First-principles data

Formula; Space group; Functional; Result
Hf₂PdSi₂; #12; DFT-r2SCAN; θD^el 375.9 K
La₂NiCu; #11; DFT-PBEsol; cell volume per atom 22.9 Å^3/atom